G₀W₀@HSE06 predicts that silver phosphate (P-43n) (start: HSE06) has a lowest direct HSE06+G0W0 bandgap of 2.87 eV and a smallest vertical gap relative to the band gap Eg, both from HSE06-based G₀W₀ of 0.14 eV.

r2SCAN+rVV10 predicts that SnSbTe3 (R3m) has a B0 of 32 GPa.

DFT (r2SCAN) predicts that B11 TiAu (P4/nmm) has a shear elastic modulus of 69 GPa and a modulus of elasticity of 180 GPa.

B3LYP predicts that InAu31S16 (R-3m) has a calculated band gap Eg of 2.4 eV.